Computed values

When CdBaS₂ in P3₁21 is calculated with HSEsol, the formation enthalpy is -1.5 eV atom⁻¹. We ran r²SCAN on ZnNi₂B in Cmcm and found that its formation enthalpy is -0.1 eV atom⁻¹. We ran r²SCAN on YCo2In in Pmma (no spin) and found that its formation enthalpy is -0.1 eV atom⁻¹. We ran r²SCAN on LaNaCs₂As₂ in P4₂/nmc and found that its formation enthalpy is -0.9 eV atom⁻¹.